DFT results

- CaMg$_2$AsP (P3m1): r2SCAN+rVV10 magnetization M 0.00 μ_B/atom